First-principles data

Task: estimate the LDA result for Hf1 Se10 Sn4 (P-3m1, #164) (-1% biaxial strain in the (0001) plane).
Answer: mean electron effective mass 0.42 electron masses

Task: estimate the PBEsol result for Cr1 O1 (P4<sub>2</sub>/mmc, #131) (-2.4% biaxial strain in the (001) plane).
Answer: mean electron effective mass 0.50 electron masses